Within r²SCAN+U, Li₂Cr₅(PO₄)₄ (P1̄) is found to have an average QTAIM atomic volume of Li of 3.6 Å³, an average QTAIM atomic volume of Cr of 11.9 Å³, an average QTAIM atomic volume of P of 2.8 Å³ and an average QTAIM atomic volume of O of 15.4 Å³. C₂H₂₀CdN₆O₁₂S₂ (P1̄) was studied in r²SCAN+rVV10, where its average QTAIM atomic volume of Cd equals 14.7 Å³, its average QTAIM atomic volume of C equals 4.0 Å³, its average QTAIM atomic volume of O equals 16.6 Å³, its average QTAIM atomic volume of N equals 15.5 Å³, its average QTAIM atomic volume of H equals 2.3 Å³ and its average QTAIM atomic volume of S equals 3.6 Å³. Nb3Ru2Ir (Cmmm) was studied in r²SCAN, where its average QTAIM atomic volume of Nb equals 13.1 Å³, its average QTAIM atomic volume of Ru equals 17.9 Å³ and its average QTAIM atomic volume of Ir equals 20.1 Å³. Within r²SCAN+rVV10, LiAlTeSe (Cc) is found to have an average QTAIM atomic volume of Li of 4.0 Å³, an average QTAIM atomic volume of Al of 7.2 Å³, an average QTAIM atomic volume of Te of 50.8 Å³ and an average QTAIM atomic volume of Se of 42.6 Å³. Within r²SCAN+rVV10, BaAgScTe3 (Cmcm) is found to have an average QTAIM atomic volume of Ag of 21.2 Å³, an average QTAIM atomic volume of Ba of 27.9 Å³, an average QTAIM atomic volume of Sc of 12.4 Å³ and an average QTAIM atomic volume of Te of 40.1 Å³. Within r²SCAN, AgAl2O(BO3)2 (C2) is found to have an average QTAIM atomic volume of Ag of 15.4 Å³, an average QTAIM atomic volume of Al of 3.6 Å³, an average QTAIM atomic volume of B of 1.6 Å³ and an average QTAIM atomic volume of O of 17.0 Å³. Within r²SCAN+rVV10, Tl₂SeBr₄Cl₂ (I4/mmm) is found to have an average QTAIM atomic volume of Tl of 30.8 Å³, an average QTAIM atomic volume of Se of 14.6 Å³, an average QTAIM atomic volume of Br of 31.9 Å³ and an average QTAIM atomic volume of Cl of 28.0 Å³. TiNbMnRh (P4mm) was studied in r²SCAN, where its average QTAIM atomic volume of Ti equals 10.2 Å³, its average QTAIM atomic volume of Nb equals 15.9 Å³, its average QTAIM atomic volume of Mn equals 16.0 Å³ and its average QTAIM atomic volume of Rh equals 19.0 Å³. Within r²SCAN, Mg₂PtSi₂ (P4/mbm) is found to have an average QTAIM atomic volume of Mg of 6.1 Å³, an average QTAIM atomic volume of Pt of 28.9 Å³ and an average QTAIM atomic volume of Si of 21.2 Å³. enargite (Cu₃AsS₄) was studied in r²SCAN, where its average QTAIM atomic volume of Cu equals 13.4 Å³, its average QTAIM atomic volume of As equals 15.5 Å³ and its average QTAIM atomic volume of S equals 22.2 Å³. PtAsSe₄ (C2/m) was studied in r²SCAN+rVV10, where its average QTAIM atomic volume of Pt equals 17.4 Å³, its average QTAIM atomic volume of As equals 15.8 Å³ and its average QTAIM atomic volume of Se equals 25.0 Å³. Within r²SCAN, Sr3Ga4Al7 (C2/m) is found to have an average QTAIM atomic volume of Sr of 18.5 Å³, an average QTAIM atomic volume of Ga of 28.1 Å³ and an average QTAIM atomic volume of Al of 18.2 Å³.